Computed values

We ran PBEsol on Mg2Cd2Se3Te in P3m1 and found that its orientationally averaged effective hole mass (harmonic average) is 0.390 m_0.
When monoclinic BeZnSTe in No. 8 (+1.6% biaxial strain in the (001) plane, other dimensions held) is calculated with PBEsol (remark: doubtful), the orientationally averaged effective hole mass (harmonic average) is 0.314 m_0.
When calcite-type magnesium carbonate is calculated with GLLB-SC, the orientationally averaged effective hole mass (harmonic average) is 3.559 m_0.
When Ca3Mn2O7 in Cmcm is calculated with PBEsol, the orientationally averaged effective hole mass (harmonic average) is 2.219 m_0 and the maximum atom-resolved spin moment is 2.617 μB.
As measured, unstrained GaAs (F-43m) has a hole mass of 0.45 m_e (300 K). We ran PBEsol on zinc blende gallium arsenide in No. 216 (-3% biaxial strain in the (001) plane, other dimensions held) and found that its orientationally averaged effective hole mass (harmonic average) is 0.103 m_0, its energy relative to the unstrained structure is 21.61 meV/atom and its mean in-plane stress σ$_∥$ (positive = tensile) is -5.340 GPa.
When Ga4ScAlN6 in Cm (-3.6% uniaxial strain along [001]) is calculated with r2SCAN+D3(BJ)-ATM, the orientationally averaged effective hole mass (harmonic average) is 0.834 m_0, the energy relative to the unstrained structure is 10.89 meV/atom and the σ$_{uniaxial}$ (tensile > 0) is -8.058 GPa.
We ran r2SCAN on trigonal CdMgSSe in No. 156 (+1.5% uniaxial strain along [1-100], other dimensions held) and found that its orientationally averaged effective hole mass (harmonic average) is 0.478 m_0.
When orthorhombic ordered Sn$_{0.25}$Si$_{0.75}$O$_2$ in No. 44 is calculated with PBEsol, the orientationally averaged effective hole mass (harmonic average) is 1.341 m_0 and the relative energy E$_{rel}$ (reference: Cmmm ordering) is 5.408 meV/atom.
We ran LDA on trigonal Sr$_2$Bi$_2$Se$_5$ in No. 164 and found that its orientationally averaged effective hole mass (harmonic average) is 0.321 m_0.
We ran r2SCAN on orthorhombic HfSn$_3$O$_8$ in No. 65 (at 1.5 GPa) and found that its orientationally averaged effective hole mass (harmonic average) is 0.984 m_0.
We ran PBEsol on monoclinic Ga$_3$P$_2$N in No. 9 (+3% uniaxial strain along [100]) and found that its orientationally averaged effective hole mass (harmonic average) is 0.231 m_0, its energy relative to the unstrained structure is 7.559 meV/atom and its σ$_{uniaxial}$ (tensile > 0) is 4.888 GPa.
We ran PW91 on tetragonal CuZn$_2$AlS$_4$ in No. 121 and found that its orientationally averaged effective hole mass (harmonic average) is 0.592 m_0.
We ran PBEsol on Sc3InYN5 in R3m and found that its orientationally averaged effective hole mass (harmonic average) is 0.402 m_0.
When double perovskite Na$_2$LiAlH$_6$ (-2% uniaxial strain along [110]) is calculated with PBEsol (remark: doubtful), the orientationally averaged effective hole mass (harmonic average) is 0.589 m_0.
When In3GaP4 in R3m is calculated with PBEsol+D3(BJ), the orientationally averaged effective hole mass (harmonic average) is 0.158 m_0.
We ran PBE on cubic SrCaZr$_2$O$_6$ in No. 225 (remark: doubtful) and found that its orientationally averaged effective hole mass (harmonic average) is 1.295 m_0.
We ran PBEsol on GeSi11 in P3m1 (remark: doubtful: the gap is so narrow that the bands may be inverted) and found that its orientationally averaged effective hole mass (harmonic average) is 0.242 m_0.
When rhombohedral In$_3$GaScN$_5$ in No. 160 is calculated with PBE, the orientationally averaged effective hole mass (harmonic average) is 0.481 m_0.
When SnSi7C8 in P3m1 is calculated with PBE, the orientationally averaged effective hole mass (harmonic average) is 0.625 m_0.
When Cs2TeSe2 in Cmc21 (+1.6% uniaxial strain along [010], other dimensions held) is calculated with PW91, the orientationally averaged effective hole mass (harmonic average) is 1.606 m_0.
When KSrHfBiO6 in F-43m is calculated with PBE (remark: doubtful), the orientationally averaged effective hole mass (harmonic average) is 1.382 m_0.
When orthorhombic CdZnSSe in No. 25 (+3.6% uniaxial strain along [010], other dimensions held) is calculated with r2SCAN, the orientationally averaged effective hole mass (harmonic average) is 0.324 m_0.
When cubic perovskite cesium tin fluoride is calculated with PBE, the orientationally averaged effective hole mass (harmonic average) is 0.212 m_0.
When W4SeS7 in Cm (-2.4% biaxial strain in the (100) plane, other dimensions held) is calculated with PBE, the orientationally averaged effective hole mass (harmonic average) is 0.727 m_0.